First-principles data

La2CCl in R-3m, r2SCAN structure; PBEsol + Boltzmann transport with a constant mean free path (remark: the same calculation in r2SCAN missed its lab check; so anisotropic that a polycrystal's value can lie far from the mean); weak-field ordinary Hall coefficient at 295 K with the magnetic field along the a axis -2.87 ×10⁻¹⁰ m³/C; ordinary Hall coefficient R_0 in the low-field limit (T = 295 K, H ∥ c, negative for electrons) -4.79 ×10⁻¹⁰ m³/C; ordinary Hall coefficient R_0 in the weak-field limit at 295 K, averaged over directions (negative for electron-like carriers) -3.51 ×10⁻¹⁰ m³/C
GaN(0001)-(2×2) with N_ad atoms on an otherwise H-covered surface, reaction SiH3* + H* → SiH4(g) (recombinative desorption) at an adatom and the nearest rest atom (N-SiH3 and Ga-H), 1.05 nm² cell; r2SCAN+rVV10; ZPE contribution to the activation energy -0.03 eV; ZPE correction to the reaction energy, with separated products as the final state -0.06 eV
the 180° domain wall on (10-10) in wurtzite SiC, the zigzag inversion boundary IDB*, at -2% biaxial strain across the polar axis; HSE06 on r2SCAN+rVV10 geometries (remark: not checked against measurements; small changes of the gap are unreliable); computed bandgap energy (of a single domain, on the supercell's k-mesh) 2.97 eV; computed bandgap energy (with the walls, on the supercell's k-mesh) 3.07 eV; ΔE_v (relative to single domain) -0.02 eV; conduction band offset relative to a single domain 0.08 eV
gaseous CF3COMe, name: 1,1,1-trifluoroacetone; ωB97M-V//ωB97X-D3(BJ); C(2p) character of the attached electron's orbital at the anion's equilibrium geometry 46 %; O(2p) character of the attached electron's orbital at the anion's equilibrium geometry 33 %; H(1s) character of the attached electron's orbital at the anion's equilibrium geometry 6 %; F(2p) character of the attached electron's orbital at the anion's equilibrium geometry 5 %; excess-electron orbital weight outside the occupied free-atom shells (relaxed anion) 7 %; RMS radius of the excess-electron orbital in the relaxed anion 1.6 Å
amorphous HfO2 with 6.7 OH per nm², C atom (bonded to 3 F and C; C-F 1.33 to 1.35 Å, C-C 1.54 Å) of intact adsorbed hexafluoroacetylacetone (enol), coverage 0.84 per nm²; r2SCAN ΔSCF on r2SCAN+rVV10 geometries (remark: its lab check passed, but had no case like this; one small patch, and a learned potential made the glass; at best metastable, as a reacted form is lower; a bond of the surface opens); C 1s BE (vs. E_vac of the adsorbate-free surface, one-point calibration to experiment) 297.12 eV
InGaZnO4 quenched into the amorphous state at 3 K ps⁻¹, Zn atom (bonded to 4 O; 3.73 Å from the defect) at an O vacancy holding one H (charge +1; as H on metal; the missing O was bonded to 2 Ga and 1 Zn; nearest metals Ga at 1.8 Å, Ga at 2.0 Å, Zn at 2.7 Å, Zn at 2.9 Å and Zn at 3.2 Å); HSE06 on r2SCAN geometries (remark: such values missed their lab check; a learned potential made the glass); ⁶⁷Zn quadrupole coupling C_Q (eQV_zz/h) -22.9 MHz
gaseous LaCl2(SMe)⁺, doublet, rearranged, cation of: dichloro(methanethiolato)lanthanum; ωB97X-D3(BJ); zero-point vibrational energy (ZPVE) 1.090 eV; ω_min (harmonic) 29 cm-1; highest harmonic vibrational frequency 3202 cm-1
RuAl in Pm-3m, ledge along [1-11] on the (110)-oriented surface, unreconstructed, one layer high, from the vicinal (5 4 -1) surface with terraces 10.9 Å wide, for the Ru atom with 12 neighbours within 3.09 Å; GGA-PBEsol; displacement Δz from the ideal bulk site along the outward normal of the vicinal surface 0.14 Å; average bond length change relative to bulk 0.6 %; mean energy of the filled d states (E_F set to zero) -2.12 eV
wurtzite GaN doped with 41.7% Y on the cation sites, stress-free, one quasi-random Ga28Y20N48 cell; GGA-PBEsol (remark: the same calculation in r2SCAN+rVV10 missed its lab check); ε_∞ perpendicular to c 6.69; high-frequency dielectric constant parallel to the c axis 6.75
α-quartz SiO2, F–H defect pair (F_i–H_i), charge -1, spin 1/2, about C1 symmetry, nucleus: O with 2 Si at 1.60 to 1.70 Å, 2.29 Å from the atom with the most spin; r2SCAN on HSE06 geometries (remark: this charge is never the stable one; in a test radical the isotropic part was over 25% off the all-electron value); ¹⁷O hyperfine coupling (A_xx + A_yy + A_zz)/3 -34.9 MHz; uniaxial hyperfine constant b of the oxygen-17 nucleus (A∥ = a + 2b) -9.60 MHz
formation of AlH* and Me-amd* from AlH(Me-amd)* on the CoAl(110) surface terminated by aluminum and cobalt, Me-amd: N,N'-dimethylacetamidinate; rev-vdW-DF2; transition-state Al–N bond length for the bond being broken 2.47 Å; ν‡ (magnitude of the imaginary frequency, fixed slab) 136 cm-1; transition-state net Bader charge of the adsorbate 0.12 e; ZPE correction to the forward barrier 0.00 eV
amorphous indium gallium oxide with an atomic In:Ga ratio of 1:1, O atom (bonded to 2 In and 1 Ga at 1.80 to 2.16 Å), defect-free, quenched sample 4; HSE06 on r2SCAN geometries (remark: such values missed their lab check; a learned potential made the glass); ¹⁷O C_Q 4.79 MHz
the aqueous equilibrium [B(OH)4]⁻ + C4H6O6 ⇌ [B(C4H4O6)(OH)2]⁻ + 2 H2O, ligand, in any protonation state: L-tartrate; LC-ωPBE-D3(BJ)/SMD//B3LYP-D4 with no outer waters (remark: not checked against measurements, and ωB97M-V/SMD's mean absolute error on binding constants is 8.1 log units); log K_eq at 25 °C 11.4
Si(100)-2×1:H, with a single H on every dimer atom, reaction Si-H* + hexyne → Si-(hexyne·H)* (hexyne = 3-hexyne), 1.18 nm² cell, gas at 10 Pa; transition-state theory on rev-vdW-DF2//r2SCAN+rVV10 (remark: this method missed its lab check on sticking probabilities; a higher saddle may lie on the way; an unconfirmed saddle); activation energy of the reaction from the adsorbed state, from the local Arrhenius slope at 250 °C 1.02 eV; common logarithm of the forward reaction rate coefficient (per second, from the adsorbed state) at 250 °C 1.5; log10 of the reverse rate constant in s⁻¹ at 250 °C -11.6; log10 of the fraction of impinging molecules that react at 250 °C -12.2
the reaction cyclo[CH2CH2CH2CH2CH]* → cyclo[CH2CH2CH2CHCH]* + H* on Ru(10-15); RPBE//rev-vdW-DF2 (remark: not checked against measurements); energy change of the surface reaction, each species adsorbed on its own -0.47 eV
In0.5Ga0.5P grown pseudomorphically on GaAs(001), mean line of the regular P atoms inside the In0.5Ga0.5P in a stack; PBEsol on HSE06 geometries (remark: one small model of the interface; the alloy is an ordered stand-in); 1σ site-to-site variation in initial-state ΔBE(P 2p) 0.00 eV
polar orthorhombic (Pca21) Hf0.5Zr0.5O2 with Ti on 6.25% of the cation sites, stress-free, one quasi-random Hf15Zr15Ti2O64 cell, uniform polarization reversal with oxygen crossing the cation planes, through Pbcm; LDA (remark: not checked against measurements); polarization switching barrier 133.8 meV per formula unit; reaction energy of polarization switching, E_final − E_initial, without dopant rearrangement 0.1 meV per formula unit; ferroelectric polarization P_s along c, half of the total reversal 2P_s 67.0 μC/cm2
amorphous In-Ga-Zn-O (In:Ga:Zn = 3:1:1), O atom (bonded to 4 In at 2.10 to 2.28 Å), defect-free, quenched sample 2; r²SCAN (remark: such values missed their lab check; a learned potential made the glass); ¹⁷O C_Q 2.77 MHz; EFG asymmetry parameter η 0.41
two-atom system of uncharged Na and Nb in free space, lowest electronic state found, head-on collision, by centre-of-mass energy; scalar-relativistic Hartree-Fock (remark: not checked against measurements); classical turning point at 1000 eV 0.4875 Å; classical turning point at 3000 eV 0.318 Å
MoOCl2 adsorbed on the Si-terminated (10-11) surface of hexagonal MoSi2; detailed balance with unit sticking on rev-vdW-DF2 (remark: this method missed its lab check on binding energies); desorption rate constant at 200 °C, log10(k/s⁻¹) -26.2; desorption rate constant at 300 °C, log10(k/s⁻¹) -18.4; desorption rate constant at 400 °C, log10(k/s⁻¹) -12.9
hydroxylated (001) face of anatase-phase TiO2 bearing 4.7 terminal OH groups per square nanometer, surface Ti atom (bonded to 6 O; 1.5 Å below the adsorbate-free surface's top heavy atom) beside reacted MoF6 (split into F5MoO (with O from the slab, on Ti) and F (on Ti)), coverage 0.78 per nm²; PBEsol ΔSCF on r2SCAN+rVV10 geometries (remark: its lab check passed, but had no case like this; the real surface's full reconstruction is left out; other products may be lower; less sure for a transition metal in a compound); Ti 2p3/2 binding energy shift relative to the substrate peak 0.08 eV
α-Al2O3, Mo incorporated on the Al sublattice (Mo_Al), neutral, 3 unpaired electrons, averaged over directions; PBEsol (partly with r2SCAN force constants) + T-matrix and Boltzmann transport (remark: the same calculation in r2SCAN missed its lab check; leaves out scattering by the defect's spin or reorientation); κ_L at 300 K with 1 × 10¹⁷ defects/cm³ 36.4 W/(m·K); lattice thermal conductivity (LTC) with 1 × 10^18 defects/cm^3 at T = 300 K 36.3 W/(m·K); 300 K lattice thermal conductivity at a defect density of 1E19 cm-3 35.1 W/(m·K); κ_ph (T = 300 K, N_def = 1 × 10²⁰ cm⁻³) 28.4 W/(m·K); lattice thermal conductivity κ_L (300 K, 1e21 defects/cm³) 15.1 W/(m·K)
gaseous [ZnH(SMe)]2; PBE0-D3(BJ); dipole moment 0.82 D; highest occupied molecular orbital (HOMO) energy -7.06 eV; computed E_gap (HOMO-LUMO) 5.77 eV; E_ZPE 239.9 kJ/mol; S° at T = 298 K 451 J/(mol K); strongest IR band position (harmonic) 1911 cm-1
InF3 (01-12) surface, ligand transfer F* + AlCl(CH3)2 → CH3* + AlFCl(CH3), which hands CH3 to a top In atom (originally bonded to 6 F), 1.17 nm² cell; r2SCAN+rVV10; C-In separation at the saddle point (bond formed in the reaction) 2.21 Å; Al-F separation at the saddle point (bond formed in the reaction) 2.29 Å; Al-C separation at the saddle point (bond broken in the reaction) 2.24 Å; F-In distance at the transition state, a bond that the reaction breaks, shorter of two 2.15 Å; F–In distance at the saddle point, longer of two bonds broken by the reaction 2.30 Å; lower bound for the TS imaginary mode (magnitude) 119 cm-1